Computed values

crystal & space group & functional & remark & ΔE_mix vs. P213 IrPS and P213 RhPS [meV per atom] \\
\hline
RhIr₃P₄S₄ & #146 & SCAN & doubtful: it includes the strain energy of another functional's geometry & -0.623 \\
RhIrP₂S₂ & #4 & WC & doubtful: it includes the strain energy of another functional's geometry & -0.525 \\